strontium thulium silicide Sr3Tm2Si5 (space group Cmcm) | r2SCAN meta-GGA | density 5.02 g/cm3 | energy relative to the most stable decomposition products 98 meV/atom | DOS at the Fermi level 0.41 per eV per atom
Ni3TeO6 (space group Pnnm) | r2SCAN+U | magnetic moment per atom 0.00 μB/atom